Computed values

Compound, Theory, Bulk elastic modulus [GPa], experiment
B2 MgAg, PBEsol, 72, "bulk modulus 68.6 GPa (beta', single crystal, 77 K, from single-crystal elastic constants)"